First-principles data

At the vdW-DF-cx level, a (100)-oriented surface of NiIrSi2 (nickel iridium silicide) (space group Pmn2_1) (d_slab = 3.4 Å) shows a density of states within about 0.2 eV of the Fermi energy of 0.704 states/eV per atom.

According to PW91, a (001)-oriented surface of CrB-type CaSi (d_slab = 11.7 Å) (remark: doubtful) has a density of states within about 0.2 eV of the Fermi energy of 0.225 states/eV per atom.